With SG4, we obtain for B2 PdCu (Pm-3m, #221) a near-Fermi-level density of states (DOS, window half-width ≈ 0.4 eV) of 1.178 states/eV per atom.

With HSE12, we obtain for TmPtSb (F-43m) (remark: doubtful: the run may have ended in a false, metastable or unconverged electronic or spin state) a near-Fermi-level density of states (DOS, window half-width ≈ 0.4 eV) of 1.357 states/eV per atom, a spin polarisation near the Fermi level of -95.49 % and a maximum site-projected spin moment of 1.901 Bohr magnetons.

With rev-vdW-DF2, we obtain for Mn2CoNi (Cmmm, #65) a near-Fermi-level density of states (DOS, window half-width ≈ 0.4 eV) of 1.450 states/eV per atom, a spin polarisation near the Fermi level of 24.95 % and a maximum site-projected spin moment of 1.017 Bohr magnetons.

With SCAN, we obtain for VMo2Si3C6 (P3m1, #156) a near-Fermi-level density of states (DOS, window half-width ≈ 0.4 eV) of 0.419 states/eV per atom.

With OFR2, we obtain for Ti3SnN (Cmcm) a near-Fermi-level density of states (DOS, window half-width ≈ 0.4 eV) of 0.625 states/eV per atom.

Calculations on Co2Cu3Pd3 (Pmmn, #59) (2 + 2 superlattice) with PBEsol yield a near-Fermi-level density of states (DOS, window half-width ≈ 0.4 eV) of 1.096 states/eV per atom, a spin polarisation near the Fermi level of -67.59 % and a maximum site-projected spin moment of 1.921 Bohr magnetons.

With HSE06, we obtain for BaCa2Zn2Cd2 (R-3m, #166) a near-Fermi-level density of states (DOS, window half-width ≈ 0.4 eV) of 0.656 states/eV per atom.

Calculations on NbNiPd (Pmmm, #47) (1 + 1 superlattice) with PBEsol yield a near-Fermi-level density of states (DOS, window half-width ≈ 0.4 eV) of 0.707 states/eV per atom.

Calculations on PdPt2NiSiGe (P3m1) (2 + 2 superlattice) with BEEF-vdW yield a near-Fermi-level density of states (DOS, window half-width ≈ 0.4 eV) of 0.332 states/eV per atom.

With PBEsol, we obtain for Cu3Ni3C2 (R-3, #148) (2 + 2 superlattice) (remark: doubtful: the average over energy may be far from the value at the Fermi level itself, and can even change the other way) a near-Fermi-level density of states (DOS, window half-width ≈ 0.4 eV) of 0.433 states/eV per atom.

Calculations on Ti2Au (I4/mmm, #139) with r2SCAN yield a near-Fermi-level density of states (DOS, window half-width ≈ 0.4 eV) of 0.692 states/eV per atom.

Calculations on SrMgNi2Si2 (P-3m1, #164) with r2SCAN yield a near-Fermi-level density of states (DOS, window half-width ≈ 0.4 eV) of 0.435 states/eV per atom.